Computed values

r²SCAN+rVV10 run on perovskite BaTiO3 with 2 La for Ba and 2 Ga for Ti in 8 formula units, one quasi-random cell, stress-free, space group Cm (remark: not checked against measurements) finished: oxygen character of the valence-band-edge states = 0.98, normalized projection of the CBM onto Ti atoms = 0.91, normalized projection of the CBM onto O atoms = 0.07
r²SCAN+rVV10 run on Bi–K co-substituted CaTiO3 perovskite, 1 Bi + 1 K on Ca sites in a 8-f.u. cell, most stable configuration found, fully relaxed cell, orthorhombic Pmm2 (remark: not checked against measurements; functionals give different space groups) finished: oxygen character of the valence-band-edge states = 0.97, normalized projection of the CBM onto Ti atoms = 0.95
r²SCAN+rVV10 run on perovskite SrZrO3 with 1 substitutional W_Zr and 1 V_Sr in 8 formula units, lowest-energy config. found, stress σ = 0, s.g. P1 (remark: not checked against measurements) finished: oxygen character of the valence-band-edge states = 0.96, normalized projection of the CBM onto W atoms = 0.59, normalized projection of the CBM onto Zr atoms = 0.21, normalized projection of the CBM onto O atoms = 0.18
r²SCAN+rVV10 run on Ca-substituted perovskite SrTiO3 (4 Ca on Sr sites per 8 formula units), one SQS realization, (111) film biaxially strained by +2%, symmetry P1 (remark: not checked against measurements) finished: oxygen character of the valence-band-edge states = 0.98, normalized projection of the CBM onto Ti atoms = 0.92, normalized projection of the CBM onto O atoms = 0.05
r²SCAN+rVV10 run on Na-substituted perovskite KTaO3 (2 Na on K sites per 8 formula units), P4/mmm, one SQS, σ_ij = 0 (remark: not checked against measurements; its symmetry isn't settled) finished: oxygen character of the valence-band-edge states = 1, normalized projection of the CBM onto Ta atoms = 0.95